{"formula": "tetragonal HgAl2Te4", "sg": "P-42m", "xc": "r2SCAN+rVV10", "remark": "doubtful: it includes the strain energy of another functional's geometry", "ΔHf [eV per atom]": -0.4}
{"formula": "orthorhombic Ba2SnTeS6", "sg": "Pmn2_1", "xc": "DFT-r2SCAN", "ΔHf [eV per atom]": -1.1}
{"formula": "tetragonal LaOs2Zn2C", "sg": "P4/mmm", "xc": "vdW-DF-cx", "ΔHf [eV per atom]": -0.2}
{"formula": "trigonal Pb2Sc2S3Po2", "sg": "P-3m1", "xc": "MS0", "remark": "doubtful: it includes the strain energy of another functional's geometry", "ΔHf [eV per atom]": -0.9}
{"formula": "hexagonal Zr3Zn4Si2", "sg": "P-62m", "xc": "DFT-r2SCAN", "ΔHf [eV per atom]": -0.5}
{"formula": "tetragonal LaIr2SnSi", "sg": "I4mm", "xc": "DFT-r2SCAN", "ΔHf [eV per atom]": -0.9}
{"formula": "CaIn2BaCl6", "sg": "R3", "xc": "DFT (LDA)", "remark": "doubtful: it includes the strain energy of another functional's geometry", "ΔHf [eV per atom]": -1.9}
{"formula": "tetragonal Os4Au5", "sg": "I4/mmm", "xc": "PET-OMat-S (machine-learned potential)", "ΔHf [eV per atom]": 0.5}
{"formula": "rhombohedral KLiInAs", "sg": "R3m", "xc": "DFT (LDA)", "remark": "doubtful: it includes the strain energy of another functional's geometry", "ΔHf [eV per atom]": -0.4}
{"formula": "monoclinic CuAgGa2S3Te", "sg": "Cm", "xc": "DFT-PBEsol", "ΔHf [eV per atom]": -0.4}
{"formula": "Zr2NiPd", "sg": "Pmc21", "xc": "MACE-MPA-0 (machine-learned potential)", "ΔHf [eV per atom]": -0.5}
{"formula": "BaMg6Ag2Au2", "sg": "Amm2", "xc": "r2SCAN+rVV10", "remark": "doubtful: it includes the strain energy of another functional's geometry", "ΔHf [eV per atom]": -0.4}
{"formula": "monoclinic ordered InSn0.5Ge0.5S2", "sg": "P2/m", "xc": "PET-OMat-S (machine-learned potential)", "ΔHf [eV per atom]": -0.3}
{"formula": "Zr3TiSe8", "sg": "Cmmm", "xc": "PET-OMat-S (machine-learned potential)", "ΔHf [eV per atom]": -1.1}
{"formula": "monoclinic KTi2NbO6", "sg": "C2/m", "xc": "MS-PBEl", "remark": "doubtful: it includes the strain energy of another functional's geometry", "ΔHf [eV per atom]": -2.6}
{"formula": "hexagonal PdSe (palladium monoselenide)", "sg": "P6_3mc", "xc": "DFT (LDA)", "ΔHf [eV per atom]": -0.1}
{"formula": "hexagonal CaTl2Bi2", "sg": "P6_3/mmc", "xc": "MACE-MPA-0 (machine-learned potential)", "ΔHf [eV per atom]": -0.2}
{"formula": "La2Ti2SiO9", "sg": "C2/m", "xc": "SCAN", "remark": "doubtful: it includes the strain energy of another functional's geometry", "ΔHf [eV per atom]": -3.6}
{"formula": "rhombohedral Au2AgSn", "sg": "R3m", "xc": "DFT-PBEsol", "ΔHf [eV per atom]": 0.0}
{"formula": "tetragonal ordered Ir2Mg0.5Zn0.5Al", "sg": "I4/mmm", "xc": "PET-MAD-S 1.6 (machine-learned potential)", "ΔHf [eV per atom]": -0.7}
{"formula": "RhCoNi2Al4", "sg": "Amm2", "xc": "PET-OMat-S (machine-learned potential)", "ΔHf [eV per atom]": -0.7}
{"formula": "trigonal LuZrSbO6", "sg": "P312", "xc": "DFT-HSE06", "remark": "doubtful: it includes the strain energy of another functional's geometry", "ΔHf [eV per atom]": -2.8}
{"formula": "VSnTiS6", "sg": "Cm", "xc": "r2SCAN+D3(BJ)", "ΔHf [eV per atom]": -1.0}
{"formula": "pyrite-type nickel diphosphide", "xc": "WC", "remark": "doubtful: it includes the strain energy of another functional's geometry", "ΔHf [eV per atom]": -0.5, "observed": "NiP2 (C2/c): formation enthalpy -30.9 kcal/mol, or -0.447 eV/atom (298 K)"}